Computed values

Task: estimate the r²SCAN+rVV10 result for BaAl2O4(0001) on WSe2(0001).
Answer: work of separation 0.426 J m⁻², closest atomic contact across the interface 2.93 Å and potential step due to the interface dipole 0.447 eV

Q: What does r²SCAN+rVV10 give for Hf3Ge2(110) on cubic BN(110) (remark: this method failed a lab check: work of separation)?
A: The work of separation is 2.39 J m⁻².

Q: What does r²SCAN+rVV10 give for ZrMo2O8(11-1) on Sr3SiO5(110)?
A: The work of separation is 1.60 J m⁻², the closest atomic contact across the interface is 1.78 Å and the potential step due to the interface dipole is 2.95 eV.

Task: estimate the r²SCAN+rVV10 result for NiAl(110) on RuAl(100), coincidence cell 3.
Answer: work of separation 4.46 J m⁻², closest atomic contact across the interface 2.42 Å and work function of NiAl minus that of RuAl 0.311 eV

Task: estimate the r²SCAN+rVV10 result for AlAs(110) on Lu2O3(110).
Answer: work of separation 1.10 J m⁻², closest atomic contact across the interface 1.79 Å and potential step due to the interface dipole 2.23 eV

Task: estimate the r²SCAN+rVV10 result for Fm-3m Na2S(110) on F-43m Li2AgSb(110).
Answer: work of separation 0.889 J m⁻², closest atomic contact across the interface 2.46 Å and potential step due to the interface dipole -1.62 eV

Q: What does r²SCAN+rVV10 give for TaS2(0001) on ZnSnF6(01-12) (remark: this method failed a lab check: work of separation)?
A: The work of separation is 0.180 J m⁻².

Q: What does r²SCAN+rVV10 give for R-3c Al2O3(0001) on Fd-3m Ge(111)?
A: The work of separation is 0.851 J m⁻², the closest atomic contact across the interface is 1.86 Å and the potential step due to the interface dipole is -1.30 eV.

Task: estimate the r²SCAN+rVV10 result for NbC(100) on hexagonal La(0001).
Answer: work of separation 2.60 J m⁻², closest atomic contact across the interface 2.58 Å and work function of NbC minus that of La 0.341 eV

Q: What does r²SCAN+rVV10 give for PbS(100) on CsPbF3(100)?
A: The work of separation is 0.376 J m⁻², the closest atomic contact across the interface is 2.64 Å and the potential step due to the interface dipole is 1.69 eV.

Q: What does r²SCAN+rVV10 give for PbO(100) on triclinic HfZrO4(110) [baddeleyite (110)]?
A: The work of separation is 0.665 J m⁻², the closest atomic contact across the interface is 2.05 Å and the potential step due to the interface dipole is -0.935 eV.

Q: What does r²SCAN+rVV10 give for ScAl3(100) on SrRuO3(010)?
A: The work of separation is 5.51 J m⁻², the closest atomic contact across the interface is 1.97 Å and the work function of ScAl3 minus that of SrRuO3 is -1.18 eV.

Task: estimate the r²SCAN+rVV10 result for the TaNiTe5 homobilayer (remark: this method failed a lab check: work of separation).
Answer: work of separation 0.350 J m⁻²

Q: What does r²SCAN+rVV10 give for Cr2O3(01-12) on 4H SiC(11-20)?
A: The work of separation is 3.38 J m⁻², the closest atomic contact across the interface is 1.74 Å and the potential step due to the interface dipole is -1.18 eV.

Task: estimate the r²SCAN+rVV10 result for monoclinic BiVO4(010) on K2S3(010).
Answer: work of separation 0.610 J m⁻², closest atomic contact across the interface 2.63 Å and potential step due to the interface dipole 0.908 eV

Q: What does r²SCAN+rVV10 give for RbF(100) on LaCuOSe(102)?
A: The work of separation is 0.584 J m⁻², the closest atomic contact across the interface is 2.50 Å and the potential step due to the interface dipole is -2.86 eV.

Task: estimate the r²SCAN+rVV10 result for rock salt-structured NbN(110) with a Rh(111) overlayer.
Answer: work of separation 4.17 J m⁻², Wad (capped at 2γ_metal) 4.17 J m⁻², Young's contact angle 55.9 ° and interfacial distance 2.09 Å

Q: What does r²SCAN+rVV10 give for TaB2(10-11) on CdCl2(0001) (remark: this method failed a lab check: work of separation)?
A: The work of separation is 0.294 J m⁻².

Q: What does r²SCAN+rVV10 give for rutile-structured ZnF2(100) with a Pt(001) overlayer (remark: this method failed a lab check: a work of adhesion's change between two substrates)?
A: The work of separation is 0.560 J m⁻², the Wad (capped at 2γ_metal) is 0.559 J m⁻² and the Young's contact angle is 141 °.

Task: estimate the r²SCAN+rVV10 result for P63mc GaN(10-10) on I41/amd TaBO4(100), fit 2.
Answer: work of separation 0.965 J m⁻², closest atomic contact across the interface 1.92 Å and potential step due to the interface dipole -0.362 eV

Q: What does r²SCAN+rVV10 give for cubic ZnS(110) on SiS2(110), coincidence cell 2?
A: The work of separation is 0.163 J m⁻², the closest atomic contact across the interface is 3.44 Å and the potential step due to the interface dipole is 0.153 eV.

Q: What does r²SCAN+rVV10 give for Fm-3m MgS(100) on I4mm Pb2ZrTiO6(110) [perovskite (100)]?
A: The work of separation is 0.783 J m⁻², the closest atomic contact across the interface is 2.10 Å and the potential step due to the interface dipole is 0.291 eV.

Q: What does r²SCAN+rVV10 give for RbI(100) on ZnP2(001)?
A: The work of separation is 0.432 J m⁻², the closest atomic contact across the interface is 2.98 Å and the potential step due to the interface dipole is -1.89 eV.

Task: estimate the r²SCAN+rVV10 result for CaI2(0001) on CdCl2(0001).
Answer: work of separation 0.149 J m⁻², closest atomic contact across the interface 3.72 Å and potential step due to the interface dipole -0.0135 eV